Q: What does r²SCAN give for P on O's site in α-quartz SiO2 (P3221) (in its lowest form at each charge) (remark: the supercell may bias an open shell's anisotropy; not checked against measurements)?
A: The P_min (q = 0), lowest principal value of the elastic dipole tensor P_ij (P > 0 for expansion) is 2.4 eV, the intermediate principal elastic dipole component, charge 0 (sign convention: positive = expansive) is 3.8 eV and the largest principal value of the elastic dipole tensor in charge state 0 (positive for lattice expansion) is 11.3 eV.

Q: What does r²SCAN give for a Zr atom occupying an Al lattice site paired with an Al monovacancy in aluminum nitride (most stable configuration of each charge state) (remark: not checked against measurements)?
A: The P_min (q = 0), lowest principal value of the elastic dipole tensor P_ij (P > 0 for expansion) is 3.5 eV, the intermediate principal elastic dipole component, charge 0 (sign convention: positive = expansive) is 19.1 eV and the largest principal value of the elastic dipole tensor in charge state 0 (positive for lattice expansion) is 19.3 eV.

Task: estimate the HSE06 result for a Hg atom occupying a Si lattice site in 4H-silicon carbide (most stable configuration of each charge state) (remark: not checked against measurements).
Answer: P_min (q = -2, E_F at VBM), lowest principal value of the elastic dipole tensor P_ij (P > 0 for expansion) 14.7 eV, middle principal elastic dipole moment at charge -2, Fermi level at VBM (sign convention: positive expands the crystal) 14.7 eV and largest principal value of the elastic dipole tensor in charge state -2 with the Fermi level at the VBM (positive for lattice expansion) 23.4 eV

Task: estimate the r²SCAN result for an Al atom occupying a Hf lattice site paired with interstitial Li in monoclinic hafnium oxide (most stable configuration of each charge state) (remark: not checked against measurements).
Answer: P_min (q = 0), lowest principal value of the elastic dipole tensor P_ij (P > 0 for expansion) -13.4 eV, intermediate principal elastic dipole component, charge 0 (sign convention: positive = expansive) -1.2 eV and largest principal value of the elastic dipole tensor in charge state 0 (positive for lattice expansion) 0.6 eV

Task: estimate the HSE06 result for Nb on Si's site in beta-Si3N4 (P63/m) (in its lowest form at each charge) (remark: the supercell may bias an open shell's anisotropy; not checked against measurements).
Answer: P_min (q = -1, E_F at VBM), lowest principal value of the elastic dipole tensor P_ij (P > 0 for expansion) 9.8 eV, middle principal elastic dipole moment at charge -1, Fermi level at VBM (sign convention: positive expands the crystal) 23.3 eV and largest principal value of the elastic dipole tensor in charge state -1 with the Fermi level at the VBM (positive for lattice expansion) 24.2 eV

Q: What does r²SCAN give for a C atom occupying an O lattice site in corundum (alumina) (most stable configuration of each charge state) (remark: the supercell may bias an open shell's anisotropy; not checked against measurements)?
A: The P_min (q = 0), lowest principal value of the elastic dipole tensor P_ij (P > 0 for expansion) is 4.2 eV, the intermediate principal elastic dipole component, charge 0 (sign convention: positive = expansive) is 4.7 eV and the largest principal value of the elastic dipole tensor in charge state 0 (positive for lattice expansion) is 16.6 eV.

Q: What does r²SCAN give for interstitial H paired with interstitial O in silicon (most stable configuration of each charge state)?
A: The P_min (q = -1, E_F at VBM), lowest principal value of the elastic dipole tensor P_ij (P > 0 for expansion) is 4.0 eV, the middle principal elastic dipole moment at charge -1, Fermi level at VBM (sign convention: positive expands the crystal) is 4.0 eV and the largest principal value of the elastic dipole tensor in charge state -1 with the Fermi level at the VBM (positive for lattice expansion) is 13.3 eV.

Task: estimate the HSE06 result for W on Ga's site in InGaZnO4 (P2/m) (with its cations ordered, in its lowest form at each charge) (remark: the supercell may bias an open shell's anisotropy; not checked against measurements).
Answer: P_min (q = +1, E_F at VBM), lowest principal value of the elastic dipole tensor P_ij (P > 0 for expansion) 5.6 eV, middle principal elastic dipole moment at charge +1, Fermi level at VBM (sign convention: positive expands the crystal) 6.3 eV and largest principal value of the elastic dipole tensor in charge state +1 with the Fermi level at the VBM (positive for lattice expansion) 12.4 eV

Task: estimate the DD-r2SCAN result for Ni on La's site in hexagonal La2O3 (P-3m1) (in its lowest form at each charge) (remark: the supercell may bias an open shell's anisotropy; not checked against measurements).
Answer: P_min (q = 0), lowest principal value of the elastic dipole tensor P_ij (P > 0 for expansion) -9.4 eV, intermediate principal elastic dipole component, charge 0 (sign convention: positive = expansive) -9.3 eV and largest principal value of the elastic dipole tensor in charge state 0 (positive for lattice expansion) 0.8 eV

Task: estimate the r²SCAN result for an O monovacancy paired with an O monovacancy in ordered Hf0.5Zr0.5O2 (#7) (ordered alloy, lowest-energy configuration for each charge state) (remark: the pair may not be bound; not checked against measurements).
Answer: P_min (q = +4, E_F at VBM), lowest principal value of the elastic dipole tensor P_ij (P > 0 for expansion) -5.6 eV, middle principal elastic dipole moment at charge +4, Fermi level at VBM (sign convention: positive expands the crystal) -0.9 eV and largest principal value of the elastic dipole tensor in charge state +4 with the Fermi level at the VBM (positive for lattice expansion) 6.0 eV

Q: What does r²SCAN give for a Ti atom occupying a Ga lattice site paired with a Ga monovacancy in monoclinic gallium oxide (in the lowest-energy configuration along its migration path) (remark: not checked against measurements)?
A: The P_min (q = -2, E_F at VBM), lowest principal value of the elastic dipole tensor P_ij (P > 0 for expansion) is -7.5 eV, the middle principal elastic dipole moment at charge -2, Fermi level at VBM (sign convention: positive expands the crystal) is 5.2 eV and the largest principal value of the elastic dipole tensor in charge state -2 with the Fermi level at the VBM (positive for lattice expansion) is 9.6 eV.

Task: estimate the HSE06 result for an Al atom occupying a Ga lattice site paired with interstitial F in gallium nitride (most stable configuration of each charge state) (remark: not checked against measurements).
Answer: P_min (q = -1, E_F at VBM), lowest principal value of the elastic dipole tensor P_ij (P > 0 for expansion) 5.4 eV, middle principal elastic dipole moment at charge -1, Fermi level at VBM (sign convention: positive expands the crystal) 7.3 eV and largest principal value of the elastic dipole tensor in charge state -1 with the Fermi level at the VBM (positive for lattice expansion) 10.0 eV

Task: estimate the RPBE result for a substitutional Zr impurity paired with a Cu vacancy in copper (in the lowest-energy configuration along its migration path) (remark: the same calculation in PBEsol missed its lab check).
Answer: lowest principal value of the force dipole tensor (positive when it dilates the crystal) 1.0 eV, intermediate eigenvalue of the elastic dipole tensor (positive for lattice expansion) 6.2 eV and elastic dipole tensor, max. principal value (> 0 for expansion) 7.0 eV